monoclinic Li1 Mn3 Na1 O6 [C2, No. 5]; CHGNet 0.3.0 (machine-learned potential); lowest optical phonon at the zone centre (negative if imaginary) 66.42 cm⁻¹
ZnSnO3 [R32]; MACE-MPA-0 (machine-learned potential); lowest optical phonon at the zone centre (negative if imaginary) 85.39 cm⁻¹
InAlAsSb [Pmm2], +1% biaxial strain in the (001) plane; PET-MAD-S 1.6 (machine-learned potential); lowest optical phonon at the zone centre (negative if imaginary) 59.41 cm⁻¹
Na3As-type trisodium antimonide, ε_[11̄00] = +1%, uniaxial; vdW-DF-cx; lowest optical phonon at the zone centre (negative if imaginary) 48.55 cm⁻¹